First-principles data

[B2GP-PLYP-D3(BJ)//ωB97X-D3(BJ)] gas-phase ion-pair formation e⁻ + HfF4(NMe3) → HfF4⁻ + NMe3⁺ + e⁻ (remark: not checked against measurements): 0 K thermochemical threshold energy = 8.62 eV
[PBE0-D3(BJ)//ωB97X-D3(BJ)] gas-phase electron-impact dissociative ionization e + C2H5I → CH2I⁺ + CH3 + 2e, parent molecule: iodoethane: 0 K thermochemical threshold energy = 12.19 eV
[PBE0-D3(BJ)//ωB97X-D3(BJ)] gas-phase ion-pair formation e⁻ + SiH(OEt) → Si(OEt)⁺ + H⁻ + e⁻ (remark: not checked against measurements): 0 K thermochemical threshold energy = 8.66 eV
[CCSD(T)//ωB97X-D3(BJ)] the gas-phase dissociative electron attachment e⁻ + TiCl3 → TiCl2 + Cl⁻ (remark: not checked against measurements): 0 K thermochemical threshold energy = 1.04 eV
[PBE0-D3(BJ)//ωB97X-D3(BJ)] the gas-phase ion-pair formation e⁻ + AlCl2(StBu) → AlCl(StBu)⁺ (rearranged) + Cl⁻ + e⁻ (remark: not checked against measurements): 0 K thermochemical threshold energy = 7.99 eV
[PBE0-D3(BJ)//ωB97X-D3(BJ)] gas-phase ion-pair formation e⁻ + InCl(NMe2)2 → In(NMe2)2⁺ + Cl⁻ + e⁻ (remark: not checked against measurements; a ground state's spin is unsure): 0 K thermochemical threshold energy = 6.82 eV
[ωB97M-V//ωB97X-D3(BJ)] the gas-phase dissociative ionization e⁻ + Ni(dmamp) → Ni + dmamp⁺ (rearranged) + 2 e⁻, dmamp: 1-dimethylamino-2-methyl-2-propoxo (remark: not checked against measurements; the double hybrid and the other functionals disagree): 0 K thermochemical threshold energy = 8.39 eV
[CCSD(T)//ωB97X-D3(BJ)] electron-impact fragmentation of WH2Cl gas into the cation WHCl⁺ and the atomic anion H⁻ (remark: not checked against measurements): 0 K thermochemical threshold energy = 10.39 eV
[ωB97M-V//ωB97X-D3(BJ)] dissociative ionization of gaseous SiH2BrI into SiHBrI + H⁺ + 2 e⁻ by electron impact (remark: not checked against measurements): 0 K thermochemical threshold energy = 17.21 eV
[CCSD(T)//ωB97X-D3(BJ)] process e⁻ + As(OH)2 → As(OH)⁻ + OH (DEA, gas phase) (remark: not checked against measurements): 0 K thermochemical threshold energy = 2.73 eV
[PBE0-D3(BJ)//ωB97X-D3(BJ)] gas-phase dissociative ionization e⁻ + GaMe2(NiPr2) → GaMe(NiPr2) + CH3⁺ + 2 e⁻ (remark: not checked against measurements): 0 K thermochemical threshold energy = 13.16 eV
[r²SCAN-D4//ωB97X-D3(BJ)] gas-phase dissociative ionization e⁻ + HiPr-amd → iPr-amd + H⁺ + 2 e⁻, parent molecule: N,N'-diisopropylacetamidine: 0 K thermochemical threshold energy = 17.46 eV